Computed values

With HSE06+SOC, we obtain for hexagonal Ge$_{2}$Sb$_{2}$Te$_{5}$ (P$\bar{3}$m1) an intrinsic conductivity per unit relaxation time (σ/τ) at T = 300 K of 0.0054 ×10¹⁸ per Ω m s, an intrinsic conductivity per unit relaxation time (σ/τ) at T = 600 K of 0.22 ×10¹⁸ per Ω m s and an intrinsic conductivity per unit relaxation time (σ/τ) at T = 900 K of 1.2 ×10¹⁸ per Ω m s.
Calculations on Ge1 Te4 Ti1 (Cmc2$_{1}$) with r²SCAN+SOC (remark: The undoped crystal's own electrons and holes change the coefficient by 10 μV/K or more up to 10¹⁸ per cm³ at 300 K, up to 10¹⁹ at 600 K and up to 10²⁰ at 900 K, and the second set's often at heavier doping and lower temperature too. Those values hang on the gap, and on giving electrons and holes the same relaxation time. r2SCAN usually makes a gap too narrow. HSE06 gives these bands a gap of 0.61 eV) yield an intrinsic σ/τ along c at 300 K of 0.014 ×10¹⁸ per Ω m s, an intrinsic σ/τ along c at 600 K of 0.36 ×10¹⁸ per Ω m s and an intrinsic σ/τ along c at 900 K of 1.2 ×10¹⁸ per Ω m s.
With r²SCAN+SOC, we obtain for Ag2 Ge1 S1 Se2 (Cmc2$_{1}$) (remark: The undoped crystal's own electrons and holes change the coefficient by 10 μV/K or more up to 10¹⁸ per cm³ at 600 K and up to 10¹⁹ at 900 K, and the second set's often at heavier doping and lower temperature too. Those values, of which some even have their sign reversed, hang on the gap, and on giving electrons and holes the same relaxation time. r2SCAN usually makes a gap too narrow. HSE06 gives these bands a gap of 1.05 eV) an intrinsic σ/τ along the a axis at 300 K of 0.00013 ×10¹⁸ per Ω m s, an intrinsic σ/τ along the a axis at 600 K of 0.034 ×10¹⁸ per Ω m s, an intrinsic σ/τ along the a axis at 900 K of 0.27 ×10¹⁸ per Ω m s, a relaxation-time-normalized electrical conductivity of the undoped crystal parallel to the b axis at 300 K of 0.00011 ×10¹⁸ per Ω m s, a relaxation-time-normalized electrical conductivity of the undoped crystal parallel to the b axis at 600 K of 0.032 ×10¹⁸ per Ω m s and a relaxation-time-normalized electrical conductivity of the undoped crystal parallel to the b axis at 900 K of 0.25 ×10¹⁸ per Ω m s.
With r²SCAN+SOC, we obtain for Na2W4O13 (C2/m) an intrinsic conductivity normalised by the scattering time τ along the axis of highest σ at 900 K of 0.0014 ×10¹⁸ per Ω m s, an undoped electrical conductivity normalised by relaxation time τ (second principal axis, 900 K) of 0.00014 ×10¹⁸ per Ω m s and a relaxation-time-normalized conductivity at 900 K (undoped, third-highest principal value) of 3e-07 ×10¹⁸ per Ω m s.
Calculations on As1 Ge1 Te3 (P$\bar{3}$1m) with HSE06+SOC yield an intrinsic σ/τ along the a axis at 300 K of 0.00011 ×10¹⁸ per Ω m s, an intrinsic σ/τ along the a axis at 600 K of 0.045 ×10¹⁸ per Ω m s, an intrinsic σ/τ along the a axis at 900 K of 0.42 ×10¹⁸ per Ω m s, an intrinsic σ/τ along c at 300 K of 3.8e-05 ×10¹⁸ per Ω m s, an intrinsic σ/τ along c at 600 K of 0.020 ×10¹⁸ per Ω m s and an intrinsic σ/τ along c at 900 K of 0.23 ×10¹⁸ per Ω m s.
With r²SCAN+SOC, we obtain for I4 La1 Sr1 (C2/c) (remark: The undoped crystal's own electrons and holes change the coefficient by 10 μV/K or more up to 10²⁰ per cm³ at 300 K, up to 10²⁰ at 600 K and up to 10²⁰ at 900 K, and the second set's often at heavier doping and lower temperature too. Those values hang on the overlap, and on giving electrons and holes the same relaxation time. r2SCAN can close a real gap) a relaxation-time-normalized conductivity at 300 K (undoped, third-highest principal value) of 0.15 ×10¹⁸ per Ω m s, a relaxation-time-normalized conductivity at 600 K (undoped, third-highest principal value) of 0.15 ×10¹⁸ per Ω m s and a relaxation-time-normalized conductivity at 900 K (undoped, third-highest principal value) of 0.18 ×10¹⁸ per Ω m s.
With r²SCAN+SOC, we obtain for O1 Sn1 Sr1 Te1 (Pnma) an intrinsic conductivity per unit relaxation time (σ/τ) at T = 600 K of 5e-05 ×10¹⁸ per Ω m s and an intrinsic conductivity per unit relaxation time (σ/τ) at T = 900 K of 0.0052 ×10¹⁸ per Ω m s.
Calculations on Ag2 Ge1 Se1 Te2 (Cmc2$_{1}$) with r²SCAN+SOC (remark: The undoped crystal's own electrons and holes change the coefficient by 10 μV/K or more up to 10¹⁸ per cm³ at 300 K, up to 10¹⁹ at 600 K and up to 10²⁰ at 900 K, and the second set's often at heavier doping and lower temperature too. Those values, of which some even have their sign reversed, hang on the gap, and on giving electrons and holes the same relaxation time. r2SCAN usually makes a gap too narrow. HSE06 gives these bands a gap of 0.53 eV) yield an intrinsic σ/τ along the a axis at 300 K of 0.046 ×10¹⁸ per Ω m s, an intrinsic σ/τ along the a axis at 600 K of 0.50 ×10¹⁸ per Ω m s, an intrinsic σ/τ along the a axis at 900 K of 1.3 ×10¹⁸ per Ω m s, a relaxation-time-normalized electrical conductivity of the undoped crystal parallel to the b axis at 300 K of 0.045 ×10¹⁸ per Ω m s, a relaxation-time-normalized electrical conductivity of the undoped crystal parallel to the b axis at 600 K of 0.51 ×10¹⁸ per Ω m s and a relaxation-time-normalized electrical conductivity of the undoped crystal parallel to the b axis at 900 K of 1.5 ×10¹⁸ per Ω m s.